DFT results

Crystal & Symmetry & Method & Remark & Energy relative to the composition-weighted average of ZrNb5Ir2 and ZrV5Ir2 in their P-4m2 forms [meV/atom] \\
\hline
monoclinic ZrNbV4Ir2 & Pm & AM05 & doubtful: it includes the strain energy of another functional's geometry & 15.69 \\